DFT results

When β-Si3N4(0001) with 6.0 OH and 6.0 NH per nm², after adsorbing 2.7 HCl per nm² (1.50 nm² cell) is calculated with r2SCAN+rVV10 (remark: a rebuilt layer, which a real surface needn't reach; the starting surface has a lower form), the shift of the vacuum level from the unmodified surface, relative to the potential deep in the slab is -0.89 eV.
When an aluminum-on-nitrogen antisite defect in 2H-aluminum nitride (μ_tot(q = +2) = 2 μB, μ_tot(q = +1) = 3 μB) is calculated with DFT-HSE06 (remark: such energies were too low in their lab check), the vertical emission energy for radiative electron capture at charge state +2 is 1.50 eV, the vertical defect-to-conduction-band transition energy, initial charge +1 is 3.91 eV, the vertical photoluminescence energy for hole capture at charge +1 is 1.69 eV and the vertical absorption energy for exciting a valence band electron to the defect at charge +2 is 4.10 eV.
When the recoil ejection of SiCl from the surface of Si₀.₅Ge₀.₅(100)-(2×1):Cl surface with one Cl bonded to each dimer atom (SiCl launched outward along the surface normal as a whole with 8.721 eV, one trajectory, 2 Si-Si and 1 Si-Ge bonds to the substrate, Si 2.10 Å under the highest atom, 1.22 nm² surface cell, 0 K) is calculated with r2SCAN molecular dynamics, the sphere-integrated magnetic moment on the SiCl fragment after 10.03 fs is 0.00 Bohr magnetons, the sphere-integrated magnetic moment on the SiCl fragment after 21 fs is 0.00 Bohr magnetons, the sphere-integrated magnetic moment on the SiCl fragment after 35.45 fs is 0.00 Bohr magnetons, the sphere-integrated magnetic moment on the SiCl fragment after 53.68 fs is 0.00 Bohr magnetons, the sphere-integrated magnetic moment on the SiCl fragment after 72.28 fs is 0.05 Bohr magnetons and the sphere-integrated magnetic moment on the SiCl fragment after 94.2 fs is 0.00 Bohr magnetons.
When a C atom (bonded to 2 H and 2 C; one of 4 alike) of intact adsorbed HexSH on hydroxylated monoclinic ZrO₂(1̄11) surface (4.5 bridging OH/nm²) (adsorption density 0.75 nm⁻²) is calculated with HSE06 ΔSCF on r2SCAN+rVV10 geometries (remark: its lab check passed, but had no case like this; at best metastable, as a reacted form is lower), the binding energy E_b of the carbon 1s level with respect to the vacuum level of the surface without adsorbates (calibrated to one measured line) is 289.83 eV.
We ran HSE06+D3(BJ)//r2SCAN+rVV10 on a single Cr adatom on clean InP(110) (remark: the same calculation in r2SCAN+rVV10 missed its lab check on metal adatoms; the adatom is metastable, as it's lower once it enters or rearranges the surface; it lies within the top layers, so is no ordinary adatom) and found that its adatom adsorption energy, E_ads = E(slab+atom) − E(slab) − E(atom) is -2.127 eV.
When Si–Si bond scission by aqueous OH⁻ in Si(OH)₃-Si(GeH₃)₃ (SiGe cluster model) (3 additional explicit H₂O, etchant at 1 mol L⁻¹, associative reaction path) is calculated with r2SCAN-D4/SMD//B3LYP-D4 (remark: this method missed its lab check; the change with temperature is unreliable), the log10(k_Eyring/s⁻¹) per bond at 80 °C with 1 mol/L etchant is 4.1.
We ran DFT-r2SCAN on Si3Ge (P-4m2) with Bi on 3.12% of the Ge sites (3.8×10²⁰ cm⁻³) (ordered alloy, periodic array of neutral dopants, at the undoped r2SCAN lattice, no spin-orbit coupling) (remark: the same calculation in HSE06 missed its lab check; the Fermi level is uncertain; the sampled k-points may miss some valleys) and found that its E_F relative to the VB edge is 0.768 eV.
When the encounter complex of H₂S with Rh(acac)(CO) before the gas-phase oxidative addition forming RhH(acac)(SH)(CO) (singlet; acac: acetylacetonate) is calculated with ωB97X-D3(BJ), the ΔS with respect to the free reactants at 298 K and 1 bar is -148.2 J/(mol K) and the overall charge on the first reactant's atoms by Hirshfeld (stockholder) partitioning is -0.20 e.
When an As dangling bond (backed by two Ga and one As) with added OH near the interface of Al2O3 on As-terminated GaAs(001) (1.2 Å inside GaAs from interface 2, where its bottom As-terminated (001) surface meets Al₂O₃) is calculated with HISS (remark: one site in one model; shallow levels aren't counted; a lower structure may be missing; the passivant also bonds to other atoms; the passivant doesn't stay bonded at the defect; the defect moves or rebonds away from this site; its depth differs with its charge), the stable charge state at the VBM of GaAs is 0.00 e and the equilibrium charge state with E_F at the conduction band edge of GaAs is -2 e.
We ran RPBE on migration of the sulfur interstitial in cobalt (Co) (Fm3̄m) (FM order, highest TS for 3D diffusion, CN(S–Co) = 4) and found that its minimum S-Co distance is 1.96 Å, its distance between the S atom and the closest Co site of the perfect lattice is 1.35 Å and its sulfur hopping distance is 2.51 Å.
When the etch step *GaCl2 + HCl(g) → *GaCl2-Cl + H (on 1 O), where Cl is shared with Ga (HCl splitting its H-Cl bond; once the site has reacted with 2 HCl) on clean (010) face of beta-Ga₂O₃ (A_cell = 1.37 nm²) is calculated with r2SCAN+rVV10 (remark: the surface is metastable, as it has a lower form), the energy of the highest occupied state of the initial slab, referenced to vacuum is -6.51 eV and the E_LUMO − E_vac of the slab before reaction is -4.61 eV.
When a Zn atom (bonded to 4 O; 3.75 Å from the defect) at an O vacancy holding one H (charge +1; as H on metal; the missing O was bonded to 3 In and 2 Zn; nearest metals Zn at 1.9 Å, In at 2.1 Å, In at 2.5 Å, In at 2.7 Å and Zn at 2.7 Å) in amorphous indium-zinc oxide (1:2 In:Zn) is calculated with LAK on r2SCAN geometries (remark: such values missed their lab check; a learned potential made the glass), the C_Q (e²qQ/h) of ⁶⁷Zn is 23.4 MHz.
When CH2 adsorbed on Mo(110) precovered with 6.2 I per nm² (1.12 nm² cell) is calculated with rev-vdW-DF2, the shortest C–Mo bond length between adsorbate and surface is 2.19 Å, the shortest H–Mo bond length between adsorbate and surface is 1.97 Å and the longest C–H bond in the adsorbed species is 1.17 Å.
When N-substituted m-phase Hf₀.₅Zr₀.₅O₂ (P21/c) with an anion-site N fraction of 3.12% and a compensating O-vacancy fraction of 1.56% (film constrained in plane to the (111) net of the polar phase, biaxially strained by -2%, own lowest-energy orientation, alloy modeled by one Hf₁₆Zr₁₆O₆₁N₂ SQS) is calculated with DFT-r2SCAN (remark: not checked against measurements; the monoclinic phase is strongly distorted), the mean static k value at fixed strain is 21.5, the out-of-plane static dielectric constant at constant strain, long axis about 55° and twofold axis about 55° off the film normal, the normal lying in its acute angle is 20.5, the one third of the trace of the optical dielectric tensor is 4.78, the minimum principal value of the static relative permittivity tensor at fixed strain is 16.4, the median principal value of the static relative permittivity tensor, constant strain is 21.5 and the highest principal static relative permittivity at constant strain is 26.5.
We ran ωB97X-D3(BJ) on the post-reaction complex of the gas-phase protolysis HfH₃(CH₃O) + H₂ → HfH₄ + CH₃OH (multiplicity = 1) and found that its ΔS with respect to the free reactants at 298 K and 1 bar is -97.7 J/(mol K) and its overall charge on the first reactant's atoms by Hirshfeld (stockholder) partitioning is 0.00 e.
We ran ωB97X-D3(BJ) on the reactant complex of the gas-phase reaction Ru(cyclo[CHCHCHCHN])(EtCp) + SiF(OSiH3)3 → Ru(cyclo[CHCHCHCHN])F + Si(OSiH3)3(cyclo[C(CH2CH3)CHCHCHCH]) (singlet; second reactant: a molecular model of a fluoride; surface modeled: silica) and found that its ΔS with respect to the free reactants at 298 K and 1 bar is -198.2 J/(mol K) and its overall charge on the first reactant's atoms by Hirshfeld (stockholder) partitioning is 0.10 e.